DFT results

Q: What does DD-r2SCAN + one-dimensional multiphonon theory with HSE06 coupling give for Re on Hf's site in monoclinic HfO2 (P21/c) (net spin 0 μB at charge -3 and 1 μB at charge -4, in a metastable form at charge -3) (remark: one charge is never the lowest (negative U); a lower electronic state was found; the repulsion is overstated; such values missed their lab check badly, and real capture can be far faster)?
A: The direct multiphonon capture cross-section at 300 K (electron capture at charge -3) is 2e-22 cm².